We ran sX-LDA on tetragonal CaIn2Sb (#123) (lattice parameters set to CaIn2Bi values) (remark: doubtful) and found that its average Fermi velocity is 7.282 10⁵ m/s. We ran GGA-PBEsol on tetragonal TiSi (#123) (lattice parameters set to TiAl values) and found that its average Fermi velocity is 4.448 10⁵ m/s, its C11 is 181.8 GPa, its C12 is 10.95 GPa, its C13 is 57.57 GPa, its C33 is 162.4 GPa and its C44 is 42.99 GPa. When MoCo2Ni (P4/mmm) is calculated with GGA-PBEsol, the average Fermi velocity is 2.152 10⁵ m/s, the G_Hill is 134.0 GPa, the Hill Young's modulus EH is 346.5 GPa, the C11 is 406.9 GPa, the C12 is 210.7 GPa and the C13 is 217.4 GPa. When Au3Cu (Pm-3m) is calculated with HSE, the average Fermi velocity is 9.668 10⁵ m/s, the G_Hill is 32.92 GPa, the Hill Young's modulus EH is 91.67 GPa, the C11 is 168.5 GPa, the C12 is 128.4 GPa and the C44 is 45.86 GPa. We ran rev-vdW-DF2 on L12 YPt3 (Pm-3m) (remark: doubtful) and found that its average Fermi velocity is 3.963 10⁵ m/s. When rock-salt LaS (Fm-3m) (on the lattice of ThS) is calculated with GGA-PBEsol (remark: doubtful), the average Fermi velocity is 7.652 10⁵ m/s. We ran r²SCAN on Ni3Ga (I4/mmm) (+0.75% uniaxial strain along [110]) and found that its average Fermi velocity is 1.801 10⁵ m/s, its total energy per atom referenced to zero strain is 0.158 meV/atom and its σ_uniaxial (tensile > 0) is 0.999 GPa. We ran DFT-LDA on orthorhombic Bi (#62) (at p = 2 GPa) and found that its average Fermi velocity is 7.658 10⁵ m/s. We ran r²SCAN on tetragonal Ti2CrAg (#123) (lattice parameters set to Zr2CrAg values) (remark: doubtful) and found that its average Fermi velocity is 2.525 10⁵ m/s. We ran LDA+SOC on YbPd2Pt (P4/mmm) (-1.6% biaxial strain in the (001) plane) and found that its average Fermi velocity is 0.660 10⁵ m/s, its total energy per atom referenced to zero strain is 5.731 meV/atom and its direction-averaged in-plane stress σip (positive for tension) is -3.541 GPa. When tetragonal HfZr2Cu (#123) is calculated with r²SCAN (remark: doubtful), the average Fermi velocity is 2.943 10⁵ m/s. We ran GGA-PBEsol on cubic Fe2MnPd (#225) (at p = 10 GPa) and found that its average Fermi velocity is 1.769 10⁵ m/s and its largest local magnetic moment (spin contribution) is 2.535 μ_B. We ran GGA-PBEsol on tetragonal Au2InSn (#123) (lattice parameters set to Au2AgSn values) (remark: doubtful) and found that its average Fermi velocity is 8.921 10⁵ m/s. We ran GGA-PBEsol on MoZrN2 (P-6m2) (remark: doubtful) and found that its average Fermi velocity is 2.680 10⁵ m/s. We ran r²SCAN on hexagonal ZrPo (#194) and found that its average Fermi velocity is 1.725 10⁵ m/s. When cubic V2CrFe (#225) (lattice parameters set to V2MoFe values) is calculated with OFR2 (remark: doubtful), the average Fermi velocity is 2.698 10⁵ m/s.